PdPt14Sb [Cmmm], 121Sb Mössbauer spectrum; r2SCAN meta-GGA; chemical isomer shift of antimony with respect to InSb 1.11 mm/s; electric quadrupole interaction parameter eQV_zz for antimony -2.95 mm/s; EFG tensor eigenvalue V$_{zz}$ for Sb 6.72 ×10²¹ V/m²; asymmetry parameter η of the Sb EFG tensor 0.51
Ca$_{6}$AsP$_{2}$Br$_{3}$ [No. 12]; r²SCAN+rVV10 shifted to the HSE06 gap; index of refraction at 589 nm for light polarized perpendicular to the ab-plane 2.47; b-axis refractive index at 589 nm 2.59; n$_{a}$(589 nm) 2.59
Ba4TeS3 [Cmmm]; r²SCAN+rVV10; S 3p orbital occupancy per atom 5.5; occupied S 3p band center relative to the valence band maximum -1.14 eV
Ta2RuPd6 [C2/m]; r2SCAN meta-GGA; unscreened Drude plasma frequency ħω_p 3.53 eV; minimum principal-axis bare plasma energy ħω_p,min 3.13 eV; energy of the lowest plasmon mode 10.25 eV; solar absorptance of an opaque sample 38 %; luminous transmittance of a 10 nm thick film 16 %; hyperbolic window width 0.00 eV
SrAg$_{2}$In$_{2}$ [No. 139]; r2SCAN meta-GGA; strontium 4d density of states at the Fermi energy per eV per strontium atom 0.54; silver 4d density of states at the Fermi energy per eV per silver atom 0.055; indium 5s density of states at the Fermi energy per eV per indium atom 0.062; indium 5p density of states at the Fermi energy per eV per indium atom 0.59
MnFeO(BO$_{3}$) [No. 62]; r²SCAN+U; mean atoms-in-molecules (AIM) basin volume for Mn 9.6 Å3; mean atoms-in-molecules (AIM) basin volume for Fe 7.9 Å3; mean atoms-in-molecules (AIM) basin volume for B 1.6 Å3; mean atoms-in-molecules (AIM) basin volume for O 13.1 Å3
TiPtCu [No. 63]; r2SCAN meta-GGA; ε$_{1}$ at 633 nm 9.2; ε$_{2}$ at 633 nm 24
KHg$_{2}$CoO$_{4}$ [No. 23]; HSE06 hybrid DFT; calculated bandgap energy 2.2 eV
Rh$_{2}$Pt$_{5}$Cu$_{2}$ [No. 12]; r2SCAN meta-GGA; mean atoms-in-molecules (AIM) basin volume for Rh 13.8 Å3; mean atoms-in-molecules (AIM) basin volume for Pt 16.0 Å3; mean atoms-in-molecules (AIM) basin volume for Cu 10.2 Å3
Cr$_{3}$GaC [No. 63]; r2SCAN meta-GGA; formation enthalpy 0.0 eV/atom
ThPd [Pnma]; r2SCAN meta-GGA; thorium 6d density of states at the Fermi energy per eV per thorium atom 1.01; thorium 5f density of states at the Fermi energy per eV per thorium atom 0.25; palladium 4d density of states at the Fermi energy per eV per palladium atom 0.15
CaPdO$_{3}$ [No. 63]; r2SCAN meta-GGA; elastic constant C$_{44}$ 76.5 GPa; elastic constant C$_{55}$ 59.3 GPa; elastic constant C$_{66}$ 98.4 GPa
Ti$_{2}$RhPtAl$_{2}$ [No. 187]; r2SCAN meta-GGA; plasma frequency ω$_{p}$ 3.47 eV; root mean square (RMS) electron velocity on the Fermi surface 3.39 ×10⁵ m/s; product of resistivity and mean free path 15.6 ×10⁻¹⁶ Ω m²; minimum plasma frequency 3.42 eV; plasma frequency along the direction where it is highest 3.58 eV; ρλ product along the best axis 13.3 ×10⁻¹⁶ Ω m²
Sr3Cu2Sn4 [C2/m]; r2SCAN meta-GGA; average interband ε₂ between 800 and 2500 nm 15
C$_{16}$H$_{15}$ [No. 2]; r²SCAN+rVV10; formation enthalpy 0.0 eV/atom
Sr$_{2}$AlSbSe$_{5}$ [No. 36]; r²SCAN+rVV10; electron effective mass m* 0.54 m0
Sr$_{2}$LaPd$_{4}$Sn$_{3}$ [No. 115]; r2SCAN meta-GGA; plasma frequency ω$_{p}$ 3.07 eV; root mean square (RMS) electron velocity on the Fermi surface 4.35 ×10⁵ m/s; product of resistivity and mean free path 23.9 ×10⁻¹⁶ Ω m²; minimum plasma frequency 1.67 eV; plasma frequency along the direction where it is highest 3.57 eV; ρλ product along the best axis 17.9 ×10⁻¹⁶ Ω m²
K$_{2}$(OH)Cl [No. 11]; r2SCAN meta-GGA; b-axis hole mass m$_{h}$,b 12 m0
Ir5GaAl4 [P4/mmm]; r2SCAN meta-GGA; d$_{NN}$(Ir–Al) 2.59 Å; d$_{NN}$(Ir–Ga) 2.61 Å
Ta$_{3}$Ni$_{2}$Pt$_{3}$ [No. 71]; r2SCAN meta-GGA; plasma frequency ω$_{p}$ 4.42 eV; root mean square (RMS) electron velocity on the Fermi surface 3.74 ×10⁵ m/s; product of resistivity and mean free path 10.6 ×10⁻¹⁶ Ω m²; minimum plasma frequency 3.32 eV; plasma frequency along the direction where it is highest 5.71 eV; ρλ product along the best axis 6.99 ×10⁻¹⁶ Ω m²
CoTaTe$_{2}$ [No. 156]; r²SCAN+rVV10; average Bader charge of Co -0.51 e; average Bader charge of Ta 1.38 e; average Bader charge of Te -0.44 e
Ti$_{4}$NiZn$_{3}$ [No. 123]; r2SCAN meta-GGA; d$_{NN}$(Ti–Ni) 2.59 Å; d$_{NN}$(Ti–Zn) 2.71 Å
ZnCrAsO$_{6}$ [No. 102]; r²SCAN+U; Curie temperature 69 K; T$_{MFA}$ 87 K; asymptotic Curie temperature 87 K; bandwidth of spin-wave excitations 69 meV; quadratic spin-wave dispersion coefficient 186 meV Å²; exchange stiffness 0.87 pJ/m
calcium ferrite-type MgAl$_{2}$O$_{4}$ [No. 62]; GW (G₀W₀@r²SCAN); calculated smallest direct gap 8.73 eV; QP weight at the VBM 0.82; QP weight at the CBM 0.86
Zr$_{3}$Co$_{4}$As$_{4}$ [No. 6]; r2SCAN meta-GGA; Zr 4d orbital occupancy per atom 3.2; barycentre of the filled part of the Zr 4d band referenced to the Fermi energy -2.94 eV; Co 3d orbital occupancy per atom 7.9; barycentre of the filled part of the Co 3d band referenced to the Fermi energy -2.18 eV; As 4s orbital occupancy per atom 1.5; barycentre of the filled part of the As 4s band referenced to the Fermi energy -12.22 eV
RbBrF$_{2}$ [No. 166]; r2SCAN meta-GGA; electron effective mass m* 1.20 m0
ordered Sr$_{0.5}$Ca$_{0.5}$Ag [No. 38]; r2SCAN meta-GGA; EFG tensor eigenvalue V$_{zz}$ for Sr 0.66 ×10²¹ V/m²; asymmetry parameter η of the Sr EFG tensor 0.95; Sr quadrupolar coupling constant C$_{Q}$ (absolute value) 4.88 MHz; frequency of the uppermost Sr NQR line 0.750 MHz; EFG tensor eigenvalue V$_{zz}$ for Ca 0.68 ×10²¹ V/m²; asymmetry parameter η of the Ca EFG tensor 0.51
WMnAl$_{2}$ [No. 99]; r2SCAN meta-GGA; density of states at the Fermi level with spin-orbit coupling 0.26 per eV per atom; cohesive energy E$_{c}$ including the spin-orbit interaction 4.59 eV/atom
Sr3Al2Sb4 [C2/m]; r²SCAN+rVV10; cell volume per atom 31 Å^3/atom
PbAl$_{2}$GeO$_{6}$ [No. 15]; r2SCAN meta-GGA; electron effective mass m* 1.40 m0
CsDyMnCl$_{6}$ [No. 149]; r²SCAN+U+rVV10; formation enthalpy -2.2 eV/atom
Tl3(B12H12)Cl [R-3m]; r²SCAN shifted to the HSE06 gap + SOC; lowest photon energy with direct absorption coefficient α$_{dir}$ ≥ 1 μm⁻¹ 4.50 eV; calculated onset–gap separation (E$_{onset}$ − E$_{gap}$) 0.03 eV; lowest photon energy with direct absorption coefficient α$_{dir}$ ≥ 10 μm⁻¹ 4.63 eV; direct absorption coefficient at 589 nm 0.00 per μm; ideal PCE at 0.5 μm absorber thickness (direct transitions only) 0.0 %